When a freestanding (100)-oriented film of rocksalt AlN (Fm-3m, 8 cation layers thick) (2×2 cell, with 2 H2O taken up on each face per 32 Å² cell) is calculated with r2SCAN on r2SCAN+rVV10 geometries (remark: not checked against measurements), the energy of the bulk phase the film was cut from, relative to bulk wurtzite (P63mc) is 331.0 meV per cation.
When Al(N(CH3)2)3 adsorbed on Al/Ni-terminated NiAl(110) precovered with 6.1 Cl per nm² (1.64 nm² cell) is calculated with rev-vdW-DF2 (remark: this method missed its lab check on clean surfaces; the search may have missed a lower arrangement of the layer), the adsorption energy, with more negative values meaning stronger binding is -2.40 eV and the shift in adsorption energy vs. the clean surface (positive if weaker) is 0.17 eV.
When the CH3 adsorbate on the Ru(10-15) slab with a pre-existing adlayer of 1.8 Cp rings/nm² (1.69 nm² cell) is calculated with rev-vdW-DF2, the minimum adsorbate–surface C–Ru distance is 2.15 angstrom, the minimum adsorbate–surface H–Ru distance is 2.00 angstrom and the max. C-H bond length (adsorbate) is 1.15 angstrom.
We ran r2SCAN+rVV10 on ZrCp(NMe2)3 adsorbed on bare monoclinic HfO2(001) (coverage 0.95 per nm², intact) (remark: not checked against measurements; partly dissociated, with a bond stretched by over 18%; the surface is metastable, as it has a lower form; a bond of the surface opens) and found that its Ead (negative values indicate attraction to the surface) is -4.27 eV.
We ran r2SCAN+rVV10 on the etch step CF4(g) → CF (on 3 Nb) + 3 F (each on 3 Nb) (CF4 breaking its C-F bond) on clean Nb(110) (1.23 nm² cell) and found that its r(F-C) at the TS, bond broken is 1.75 angstrom and its lower bound on the magnitude of the transition-state imaginary frequency is 643 1/cm.
When the band of the antisymmetric N-H stretch of weakly hydrogen-bonded NH2 bonded to Hf and Si (the lower in wavenumber of 2 such; one mode per cell) at the reacting site after the step N-H* + N-HfCl3* → (N)2HfCl2* + HCl (earlier: HfCl4 binds at N-H and loses Cl as HCl) on β-Si3N4(0001) with NH2 and NH coverages of 6.0 and 6.0 nm⁻² (1.5 nm² cell) is calculated with rev-vdW-DF2 (remark: such values missed their lab check in r2SCAN+rVV10; the product may have lower forms), the harmonic frequency is 3384 1/cm.
We ran DFT-LDA on perovskite-phase SrZrO3 with Ga occupying 1 of the Zr sites and F occupying 1 of the O sites in 8 formula units (lowest arrangement found, stress-free, space group P1, pseudocubic axes a ≤ b ≤ c, single domain at 0 K and fixed strain) (remark: not checked against measurements; the cell is polar, so this may be a frozen ferroelectric's response) and found that its differential permittivity along c averaged over fields from −1 to +1 MV/cm is 33.9, its induced polarization at 1 MV/cm in the stiffer direction along the c axis is 2.90 μC/cm², its electrostatic energy density stored under a c-axis field of 1 MV/cm in the stiffer sense is 1.45 J/cm³, its induced polarization P_ind at E = 1 MV/cm (along c, softer polarity) is 2.93 μC/cm² and its U_stored (E = 1 MV/cm, E ∥ c, softer polarity) is 1.46 J/cm³.
We ran HSE06 (relaxed in HSE06) on F at an interstitial site in amorphous In-Ga-Zn oxide (In:Ga:Zn = 2:3:1 at. ratio) (remark: a learned potential made the glass; not checked against measurements; a lower hop is often missed; one hop doesn't show how mobile it is) and found that its std. dev. over sites of the minimum single-hop F migration energy, charge state -1 is 0.38 eV.
We ran TASK on r2SCAN geometries on cubic SrTiO3 (Pm-3m) with Y at 3.7% of the Sr positions and a dopant density of 6.2 × 10²⁰ /cm³ (periodic array of neutral dopants, at the undoped r2SCAN lattice, no spin-orbit coupling) (remark: not checked against measurements; forms that distort the whole host were lower) and found that its free-electron density normalized to the dopant density (n/N_dop) is 1.
We ran r2SCAN meta-GGA on hexagonal wurtzite Zn0.67Mg0.33O having Na on 8.33% of its cation sites and compensating vacancies on 4.17% of its O sites (stress-free, one quasi-random Zn28Mg16Na4O46 cell, single domain) (remark: not checked against measurements) and found that its elastic constant C11 is 167 GPa, its elastic constant C12 is 96 GPa, its elastic constant C13 is 84 GPa, its elastic constant C33 is 153 GPa and its elastic constant C44 is 37 GPa.
When the bond-breaking step CH3OH* → CH2OH* + hydrogen adatom on molybdenum (110) with a preadsorbed N(CH3)2 density of 4.5 nm⁻² (1.12 nm² cell) is calculated with rev-vdW-DF2 (remark: the layer rearranges into a higher form than its reference, and a lower one may exist), the C-H bond length in the transition state (breaking bond) is 1.55 angstrom, the rigid-slab imaginary frequency at the first-order saddle point, given as a positive number is 912 1/cm, the q_ads(TS), net Bader charge is -0.41 e and the zero-point energy contribution to the forward activation barrier is -0.24 eV.
When the Si vacancy at the C-core 90° Shockley partial in silicon carbide (space group F-43m) (Burgers vector 1/6⟨112⟩, line along ⟨110⟩, glide plane (111), core structure: glide set, with the double-period reconstruction, one defect per 12.3 Å of line) is calculated with HSE06 on r2SCAN geometries (remark: not checked against measurements; a neighbour fills the vacancy at the core or in the bulk), the equilibrium charge state q at the dislocation core for EF = E_VBM + Eg/2 is 1 e, the charge transition level ε(+2/+1) at the dislocation core, relative to the bulk VBM is 1.06 eV, the charge transition level ε(+1/0) at the dislocation core, relative to the bulk VBM is 1.42 eV and the charge transition level ε(0/-1) at the dislocation core, relative to the bulk VBM is 2.16 eV.
When W substituting for Co at the coincidence interface of Si-terminated CoSi2(111) with two sheets of graphene (one solute atom per 1.10 nm², matched at 3:7 surface cells, rotated by 10.9°, graphene strained by 0.1% and 0.1%) is calculated with rev-vdW-DF2 (remark: not checked against measurements; an idealized interface, with no sites tried inside the graphene), the segregation energy from its most stable form, off the lattice sites beside an empty Co site, in bulk CoSi2 (negative if bound) (most stable site) is -0.63 eV.
We ran r2SCAN+rVV10 on the ligand transfer F* + BCl3 → Cl* + BFCl2, which hands Cl to a top Ga atom (originally bonded to 5 F) on GaF3(01-12) slab at its fivefold-coordinated site (2.01 nm² cell) (remark: not checked against measurements; the ligand ends on another atom) and found that its E(separated products) − E(most strongly bound state found) is 1.26 eV.
We ran ωB97M-V/SMD//B3LYP-D4 on the aqueous cleavage of the Si-Ge bond of SiH2(GeH3)-GeH3 (a cluster model of SiGe) by F⁻ (no further explicit waters, etchant at 1 mol/L, associative path) (remark: this method missed its lab check; no saddle was found, so a constrained structure stands in for it; with so few waters the separated reactants lie too high, so the etchant seems too reactive) and found that its ΔE_elec of TS1 (Si-F formation) vs. separated reactants is -5.3 kJ mol⁻¹ and its second-step (Si–Ge bond scission) transition-state electronic energy relative to the reactants at infinite separation is -26.1 kJ mol⁻¹.
When an O atom (of a hydroxyl; neighbours Zn at 2.03 Å (which has 5 O), Zn at 2.06 Å (4 O), In at 2.33 Å (6 O); H at 0.997 Å; 1.0 Å from the defect) at interstitial H (charge +1; as a hydroxyl; nearest metals Zn at 2.4 Å, In at 2.5 Å, Zn at 2.5 Å, In at 2.6 Å and Zn at 2.7 Å) in non-crystalline In–Ga–Zn oxide with [In]:[Ga]:[Zn] = 1:1:4 is calculated with LAK ΔSCF on r2SCAN geometries (remark: a learned potential made the glass; includes a lasting rearrangement of the glass; without the cell's charged background, about 0.2 eV higher per unit of positive charge), the O 1s XPS binding energy shift vs. the mean over O atoms in the defect-free film is 0.75 eV.
When an In atom (bonded to 6 O; 3.63 Å from the defect) at an O vacancy (charge 0; the missing O was bonded to 1 In and 2 Ga; nearest metals Ga at 1.2 Å, In at 2.2 Å, Ga at 2.6 Å, Ga at 2.8 Å and Ga at 3.5 Å) in amorphous In-Ga oxide (In:Ga = 1:2) is calculated with LAK on r2SCAN geometries (remark: such values missed their lab check, which had only other elements; a learned potential made the glass; the sign means little, as η is near 1), the quadrupole coupling constant C_Q of ¹¹⁵In is 190 MHz.
When the reaction Me-amd* + H2O* → HMe-amd* + OH* on Co(0001) (HMe-amd: N,N'-dimethylacetamidine, Me-amd: N,N'-dimethylacetamidinate) is calculated with RPBE//rev-vdW-DF2, the transition-state energy relative to the separately adsorbed reactants is 0.60 eV.
When an O atom (bonded to 2 In and 1 Ga; to 3 In and 1 Ga without the defect; 3.86 Å from the defect) at an O vacancy with one H 2.3 Å away (charge -1; as H on metal; the missing O was bonded to 2 In and 2 Ga; the metals nearest to the vacant site are In at 1.8 Å, Ga at 2.2 Å, In at 2.4 Å, Ga at 2.4 Å and In at 2.8 Å) in non-crystalline In–Ga–Zn oxide with [In]:[Ga]:[Zn] = 3:2:1 is calculated with r2SCAN meta-GGA (remark: not checked against measurements; a learned potential made the glass; metals trap two of the electrons, and in HSE06 such forms are almost never as stable as charge +1; without the cell's charged background, about 0.2 eV higher per unit of positive charge; with the core hole its sign may differ), the O 1s binding energy shift in the initial-state approximation, relative to the O mean in the pristine film is 0.19 eV and the ΔEB(O 1s, initial state) with respect to the same site in the defect-free cell is -0.11 eV.
We ran LAK on r2SCAN geometries on an O atom (bonded to 2 In and 2 Zn; 3.26 Å from the defect) at an O vacancy (charge +2; the missing O was bonded to 1 In and 3 Zn; nearest metals Zn at 1.9 Å, Zn at 2.3 Å, Zn at 2.4 Å, In at 2.5 Å and In at 3.3 Å) in amorphous indium zinc oxide with an atomic In:Zn ratio of 2:1 (remark: such values missed their lab check; a learned potential made the glass) and found that its ¹⁷O quadrupole coupling constant (C_Q) is 1.74 MHz.
We ran DD-PBE0 on HSE06 geometries on a Ga–Ga defect pair (Ga(Zr)–Ga(Zr)) in monoclinic zirconia (space group P2_1/c) (charge -1, spin 1/2, about C1 symmetry, nucleus: O with 1 Ga at 1.91 Å and 2 Zr at 2.10 to 2.13 Å, 2.77 Å from the atom with the most spin) (remark: this charge is never the stable one) and found that its ¹⁷O hyperfine coupling (Axx + Ayy + Azz)/3 is -2.94 MHz, its ¹⁷O anisotropic hfi parameter (A∥ − a)/2 is -3.48 MHz, its oxygen-17 quadrupole coupling constant (QCC) is -3.46 MHz and its Voronoi atomic spin population ρ is 0.017 electrons.
We ran LDA on r2SCAN+rVV10 geometries on a free-standing (001) film of 6 cation layers cut from polar orthorhombic (Pca21) Hf0.5Zr0.5O2 (polar axis c, Hf and Zr in alternate planes, 1×2 cell, with 2 × (OH⁻ added on the positive face and H⁺ added on the negative face), doped with 2 Dy for Hf and 1 O vacancy per 53 Å² cell, dopants in the outermost cation layer at the polarization's positive face) (remark: not checked against measurements; includes a lasting rearrangement of the host; sensitive to the arrangement of H) and found that its change in vacuum-level offset upon doping (positive-polarization face minus negative-polarization face) is -0.21 eV.
We ran rev-vdW-DF2 on an ordered monolayer of the amine C6H7N (R-NH2 → RNH2*, R = phenyl) on bare MgO(100) (remark: not checked against measurements; a small difference, which magnifies errors) and found that its ΔE per added molecule (3.25 → 3.79 molecules/nm², ΔE < 0 favorable) is -0.8 eV.
When a vanadium-for-Zn substitution in wurtzite zinc oxide (space group P6_3mc) (charge +1, 2 unpaired electrons, no free-carrier scattering, 1e20 defects/cm³) is calculated with HSE06 (partly with r2SCAN force constants) + T-matrix and Boltzmann transport (remark: the same calculation in r2SCAN missed its lab check on dopants that give free carriers; leaves out scattering by the defect's spin or reorientation), the mean phonon-defect scattering rate at 1.5 THz (mass perturbation only) is 0.040 ns⁻¹, the mean phonon-defect scattering rate at 2 THz (mass perturbation only) is 0.13 ns⁻¹, the mean phonon-defect scattering rate at 3 THz (mass perturbation only) is 1.5 ns⁻¹ and the mean phonon-defect scattering rate at 4 THz (mass perturbation only) is 4.0 ns⁻¹.